Computed values

Compound, Case, Functional, Remark, Result
"OH-terminated SiO2(101) (α-cristobalite, single silanols, 4.9 OH nm⁻²)", "etch step (*O)SiF(CH3)2 + HF(g) + H2O(g) → *OH + H2O(g) + SiF2(CH3)2(g) (HF breaking the last Si-O back bond, with H2O as the proton's relay), 1.63 nm² supercell", HSE06-D3(BJ)//r2SCAN+rVV10, not checked against measurements, "co-adsorption energy of both molecules before reaction (negative if bound) -1.32 eV; reaction energy (from the separated reactants to the separated products) 0.07 eV; reaction energy (from the separated reactants to the adsorbed products, before desorption) -1.18 eV; desorption energy of both gaseous products 1.26 eV"
polar Pca2₁ Hf0.5Zr0.5O2 with anion-site C at 1.56% and charge-compensating O vacancies at 1.56% of the O sites, "fully relaxed, single Hf16Zr16CO62 SQS", r2SCAN meta-GGA, -, mean static permittivity (at fixed strain) 25.4; static permittivity along the long axis a (at fixed strain) 20.6; static permittivity along b (at fixed strain) 27.7; static permittivity along the polar axis c (at fixed strain) 27.9
zinc blende GaAs, "Te–vacancy complex (Te_As–V_Ga), most stable geometry for each charge state", HSE06 hybrid DFT, -, "relaxation volume (charge -1, Fermi level at the valence band top) -3.8 Å³; relaxation volume (charge -1, Fermi level at the conduction band bottom) -22.6 Å³; slope of the formation energy with tensile biaxial strain in the (001) plane (charge -1, Fermi level at the valence band top, minimum over orientations) 12 meV/%; slope of the formation energy with tensile biaxial strain in the (001) plane (charge -1, Fermi level at the valence band top, maximum over orientations) 24 meV/%; slope of the formation energy with tensile strain under uniaxial stress along [110] (charge -1, Fermi level at the valence band top, minimum over orientations) -15 meV/%; slope of the formation energy with tensile strain under uniaxial stress along [110] (charge -1, Fermi level at the valence band top, maximum over orientations) 26 meV/%"
α-CaF2, substitutional C impurity at the F site (C_F), G0W0@r2SCAN + r2SCAN relaxation energies, an unsure finite-size correction; the host's gap may be too narrow; a doubtful quasiparticle; not converged with the cell's size; not checked against measurements, transition level above valence band (+3/+2) 4.96 eV